Simulation summary

When orthorhombic WRh₂Co (Ama2) is calculated with PBEsol, the compression modulus is 303 GPa.
We ran HSE06 on tetragonal Ba₂CuH₆ (I4/mmm) and found that its average DOS within approximately ±0.4 eV of the Fermi level is 0.091 states/eV per atom.
When rhombohedral Ta₂Cr₂O₁₁ (R3̄m) is calculated with HSE06+D3, the theoretical bandgap is 3.20 eV.
When a neutral Ge vacancy (site 5 of 5) in Ge4Si3 (I-4m2) (70-atom cell) is calculated with r2SCAN, the avg. 1NN radial relaxation around the defect (+ outward, − inward) is -0.343 Å and the largest displacement magnitude among host-lattice atoms is 0.410 Å.
When a neutral In vacancy in Sr5Ag2In (Fmmm) (32-atom cell, from the pure elements) is calculated with MS-PBEl (remark: doubtful: it includes the strain energy of another functional's geometry), the energy of formation is 1.55 eV.
When a neutral Mg-on-Sb antisite (MgSb) (8-fold site) in tetragonal MgLaSb₂ (P4/nmm) (supercell size: 32 atoms) is calculated with PBEsol, the average DOS within approximately ±0.4 eV of the Fermi level is 0.505 states/eV per atom.
We ran r²SCAN+rVV10 on the monoclinic Ag₂CdSiS₃Se (010) surface (Cm) (15.7 Å thick film) and found that its CBM depth below vacuum is 4.47 eV.
We ran HISS on the (100) surface of Sr2CuO2ClI (I4mm) (4.0 Å film) (remark: doubtful: it includes the strain energy of another functional's geometry) and found that its surface energy σ is 0.64 J m⁻².